formula & case & method & remark & quadrupole coupling C_Q of ¹⁷O [MHz] \\
\hline
In-Zn-O in the amorphous phase (In:Zn at. ratio 1:3) & O atom (bonded to 3 In and 1 Zn; 3.53 Å from the defect) at interstitial H (charge -1; as H on metal; nearest metals In at 1.8 Å, Zn at 2.5 Å, Zn at 2.6 Å, Zn at 2.7 Å and Zn at 3.2 Å) & LAK on r²SCAN geometries & such values missed their lab check; a learned potential made the glass; usually not the lowest form at this charge & -2.38 \\